At the hybrid DFT (HSE06) level, H-decorated N_Si near the (001) Si–Si4O5N2 interface (in the silicon, 7.3 Å away from interface 1) (remark: one site in one model; one charge is only metastable; this method missed its lab check) shows a transition level above valence band of Si (+2/+1) of -0.35 eV. At the hybrid DFT (HSE06) level, interstitial H near the interface of SiO2 on Si(001) (model 2) (1.1 Å into the Si from interface 1, bonded to 2 Si at charge +1, bonded to 1 Si at charge -1) (remark: one site in one model; includes a wider rearrangement of the stack; its depth differs with its charge; this method missed its lab check) shows a transition level above valence band of Si (+1/-1) of 0.77 eV, a transition level below conduction band of Si (+1/-1) of 0.35 eV, a transition level above valence band of amorphous SiO2 (+1/-1) of 4.54 eV and a transition level below conduction band of amorphous SiO2 (+1/-1) of 2.93 eV. At the TASK level, interstitial Si near the interface of HfO2/SiO2 on Si(001) (2.6 Å into the amorphous SiO2 from interface 1, the upper (001) face of Si against SiO2, bonded to 2 O at charge +2, bonded to 1 O + 2 Si at charge -2) (remark: one site in one model; one charge is only metastable; includes a wider rearrangement of the stack; the defect moves or rebonds away from this site; its depth differs with its charge; the same calculation in HSE06 missed its lab check) shows a transition level above valence band of Si (+2/0) of -0.82 eV. At the HISS level, substitutional N on the Si site near the Si(001) surface covered with HfO2 (1.8 Å deep in Si, interface 1, top HfO2/Si(001) interface) (remark: one site in one model; a metastable level in HSE06; includes a wider rearrangement of the stack; the same calculation in HSE06 missed its lab check) shows a transition level above valence band of Si (+1/0) of 0.28 eV.